DFT results

| Compound | Space group | Case | Functional | Remark | Result | measured |
|---|---|---|---|---|---|---|
| BeZn3Se3Te | R3m | - | HSE | - | calculated min. direct gap 1.741 eV | - |
| AgIrCu | P4/nmm, no. 129 | - | HSE | - | electronic DOS in a window of about ±0.2 eV centered on the Fermi energy 0.623 states/eV per atom | - |
| CsYSe2 | R-3m, no. 166 | - | r²SCAN | without LO-TO splitting | highest optical phonon frequency at Γ 205 cm-1 | - |
| wurtzite ZnTe | P63mc | -1.2% biaxial strain in the (10-10) plane | vdW-DF3-opt1 | - | strain energy 2.977 meV/atom; half-trace of the in-plane stress tensor (compression negative) -1.151 GPa | - |
| Ca4OS3 | Pmn21, no. 31 | +1.2% shear deformation between [100] and [010] | PET-MAD-S 1.6 (machine-learned potential) | - | wavenumber of the lowest-lying optical phonon at the Brillouin zone centre (negative if imaginary) 50.65 cm-1 | - |
| D019 Mn3Ge | - | under biaxial strain of +2.4% in the (0001) plane, other dimensions fixed | GGA-PBEsol | - | electronic DOS in a window of about ±0.2 eV centered on the Fermi energy 1.211 states/eV per atom; spin polarisation in the vicinity of the Fermi level 36.95 %; highest spin magnetic moment among all atomic sites 1.579 μ_B; strain energy 18.77 meV/atom; half-trace of the in-plane stress tensor (compression negative) 10.64 GPa | unstrained Mn3Ge (hexagonal, P63/mmc): ordered moment 2 μB (for Mn, neutron diffraction) |
| CuGePTe | R3m, no. 160 | - | r²SCAN | - | electronic DOS in a window of about ±0.2 eV centered on the Fermi energy 0.289 states/eV per atom; mean magnitude of the group velocity on the Fermi surface 4.400 10⁵ m/s | - |
| CsAuS | Cmcm, no. 63 | - | DFT-LDA | - | formation energy from the elements -0.82 eV atom⁻¹ | - |
| Au5Pb | R32 | - | MACE-MPA-0 (machine-learned potential) | - | shear modulus (VRH average) 9.07 GPa; Young's modulus (Voigt–Reuss–Hill average) 26.31 GPa; elastic stiffness constant C11 89.24 GPa; elastic stiffness constant C12 79.77 GPa; elastic stiffness constant C13 92.05 GPa; elastic stiffness constant C33 126.8 GPa | - |
| AlIn3N2PAs | P1 | -3% uniaxial strain along [001] | GGA-PBEsol | - | calculated electronic band gap 0.15 eV | - |
| RbCaSbCl6 | P312 | - | PET-OMAD-S+D3(BJ) (machine-learned potential) | doubtful: it relaxed to a cell whose proportions differ from the given one's by over 8% | formation energy from the elements -1.76 eV atom⁻¹ | - |
| Y2CF2 | P-3m1, no. 164 | - | r²SCAN | - | formation energy from the elements -2.74 eV atom⁻¹ | - |
| Pt2AuAl | P4/mmm | on the lattice of Pt2CuAl | r2SCAN+rVV10 | - | electronic DOS in a window of about ±0.2 eV centered on the Fermi energy 0.195 states/eV per atom | - |
| CaPdAgGa | R3m, no. 160 | - | PET-OMAD-S (machine-learned potential) | - | formation energy from the elements -0.49 eV atom⁻¹ | - |
| Ca2IrNi | R3m, no. 160 | - | rVV10 | - | net magnetization 0.04 Bohr magnetons per atom | - |
| ThOHCl | R-3m | - | r2SCAN+D4 | - | ε(0) 11.0 | - |
| NaGaGeSe3S | P1, no. 1 | - | HSE | - | excess enthalpy over a mechanical mixture of I-4 NaGaGeS4 and I-4 NaGaGeSe4 0.811 meV/atom | - |
| V2GaC | R3m | - | GGA-PBEsol | - | electron-phonon resistivity at 300 K 15.4 μΩ cm | - |
| hexagonal diamond Si | - | (0001) plane strained biaxially by +1.5% | rMS-RPBEl | - | strain energy 6.539 meV/atom; half-trace of the in-plane stress tensor (compression negative) 3.355 GPa | - |
| ordered PbS0.2Se0.4Te0.4 | I4mm, no. 107 | - | PET-OMAD-S (machine-learned potential) | - | formation energy from the elements -0.44 eV atom⁻¹ | - |
| ZrReSn2S8 | C2/m | - | r²SCAN | - | wavenumber of the lowest-lying optical phonon at the Brillouin zone centre (negative if imaginary) 13.21 cm-1 | - |
| Nb10FeCo | I4/mmm | - | r²SCAN | - | V/N 16.9 Å³/atom | - |
| ordered Ca2NCl0.5I0.5 | P-6m2, no. 187 | - | MACE-MPA-0+D3(BJ) (machine-learned potential) | - | shear modulus (VRH average) 35.47 GPa; Young's modulus (Voigt–Reuss–Hill average) 88.23 GPa; elastic stiffness constant C11 120.5 GPa; elastic stiffness constant C12 40.99 GPa; elastic stiffness constant C13 24.72 GPa; elastic stiffness constant C33 99.74 GPa | - |
| ordered Ga0.2In0.8As0.6P0.4 | R3m, no. 160 | - | GGA-PBEsol | - | formation energy from the elements -0.19 eV atom⁻¹ | - |